{"formula": "orthorhombic KH2MnPO5", "sg": "#31", "case": "(100)-oriented surface, 8.5 Å thin film", "xc": "LDA+U", "remark": "not the ground state", "net moment [μB/atom]": 0.50}